Computed values

Task: estimate the RPBE//r2SCAN+rVV10 result for a neutral P atom on Si's site in H-covered 4H-SiC(000-1) (0.98 nm² cell) (remark: r2SCAN+rVV10 missed its lab check; its electronic state is in doubt).
Answer: segregation energy from the sixth atomic layer to the second atomic layer, negative if favourable 0.14 eV and segregation energy from layer 6 to layer 4, negative if favorable 0.03 eV

Q: What does r2SCAN+rVV10 give for a neutral Ca atom on Ga's site in clean (10-10)-oriented GaN surface (1.32 nm² cell) (remark: this method missed its lab check)?
A: The segregation energy from the sixth atomic layer to the second atomic layer, negative if favourable is -0.42 eV, the E_seg(6→3), negative = favourable is -0.60 eV and the segregation energy from layer 6 to layer 4, negative if favorable is -0.28 eV.

Task: estimate the ωB97M-V//r2SCAN+rVV10 result for a neutral In atom on Ga's site in GaAs(111)B-2×2 free of foreign adsorbates (1.66 nm² cell) (remark: r2SCAN+rVV10 missed its lab check).
Answer: segregation energy from the sixth atomic layer to the second atomic layer, negative if favourable -0.19 eV and segregation energy from layer 6 to layer 4, negative if favorable -0.08 eV

Q: What does HSE06-D3(BJ)//r2SCAN+rVV10 give for a neutral N atom on Si's site in 4H-SiC(000-1):H surface (0.98 nm² cell) (remark: r2SCAN+rVV10 missed its lab check; includes a rearrangement of the surface; the dopant has lost some of that site's bonds)?
A: The segregation energy from the sixth atomic layer to the second atomic layer (negative if favourable) is -1.06 eV and the segregation energy from the sixth atomic layer to the fourth atomic layer (negative if favourable) is -0.12 eV.

Task: estimate the HSE06-D3(BJ)//r2SCAN+rVV10 result for a neutral N atom on Si's site in hydrogen-covered silicon (110) surface (1.25 nm² cell) (remark: r2SCAN+rVV10 missed its lab check; includes a rearrangement of the surface).
Answer: segregation energy from the sixth atomic layer to the second atomic layer, negative if favourable -0.43 eV, E_seg(6→3), negative = favourable 0.02 eV and segregation energy from layer 6 to layer 4, negative if favorable -0.01 eV

Task: estimate the rev-vdW-DF2//r2SCAN+rVV10 result for a neutral Zn atom on Ga's site in GaAs(111)B-2×2 free of foreign adsorbates (1.66 nm² cell) (remark: r2SCAN+rVV10 missed its lab check; may include the trapping of the dopant's carrier).
Answer: segregation energy from the sixth atomic layer to the second atomic layer, negative if favourable 0.37 eV and segregation energy from layer 6 to layer 4, negative if favorable -0.02 eV

Q: What does HSE06-D3(BJ)//r2SCAN+rVV10 give for a neutral B atom on Si's site in 4H-SiC(000-1):H (0.98 nm² cell) (remark: r2SCAN+rVV10 missed its lab check)?
A: The segregation energy from the sixth atomic layer to the second atomic layer, negative if favourable is -0.44 eV and the segregation energy from layer 6 to layer 4, negative if favorable is -0.02 eV.

Task: estimate the RPBE//r2SCAN+rVV10 result for a neutral As atom on Si's site in H-covered 4H-SiC(000-1) (0.98 nm² cell) (remark: r2SCAN+rVV10 missed its lab check; a state is metallic, and so sensitive to the k-mesh; a structure isn't fully relaxed).
Answer: segregation energy from the sixth atomic layer to the second atomic layer (negative if favourable) 0.19 eV

Q: What does RPBE//r2SCAN+rVV10 give for a neutral Sn atom on Si's site in 4H-SiC(000-1):H surface (0.98 nm² cell) (remark: r2SCAN+rVV10 missed its lab check)?
A: The segregation energy from the sixth atomic layer to the second atomic layer (negative if favourable) is -0.16 eV and the segregation energy from the sixth atomic layer to the fourth atomic layer (negative if favourable) is 0.00 eV.

Task: estimate the RPBE//r2SCAN+rVV10 result for a neutral O atom on N's site in GaN(0001)-(2×2):H with N adatoms (1.05 nm² cell) (remark: r2SCAN+rVV10 missed its lab check; the polar slab has an unscreened field).
Answer: segregation energy from the sixth atomic layer to the second atomic layer, negative if favourable -0.54 eV and segregation energy from layer 6 to layer 4, negative if favorable -0.22 eV

Q: What does ωB97M-V//r2SCAN+rVV10 give for a neutral In atom on Ga's site in H-covered GaN(000-1) (H on three top atoms in four, 1.05 nm² cell) (remark: r2SCAN+rVV10 missed its lab check)?
A: The segregation energy from the sixth atomic layer to the second atomic layer, negative if favourable is -0.06 eV and the segregation energy from layer 6 to layer 4, negative if favorable is -0.08 eV.

Task: estimate the HSE06-D3(BJ)//r2SCAN+rVV10 result for a neutral C atom on N's site in clean InN(0001) 2x2, In adatom model (1.30 nm² cell) (remark: r2SCAN+rVV10 missed its lab check; the polar slab has an unscreened field).
Answer: segregation energy from the sixth atomic layer to the second atomic layer, negative if favourable -0.62 eV